Simulation summary

formula; symmetry; case; method; total spin population on the C atoms [electrons]; total spin population on the N atoms [electrons]; total spin population on the Si atoms [electrons]
β-Si3N4; P63/m; C on N's site next to C on Si's site, charge 0, spin 1/2, on the N site with 3 Si at a mean 1.73 Å, about Cs symmetry; HSE06 hybrid DFT; 0.74; 0.21; 0.04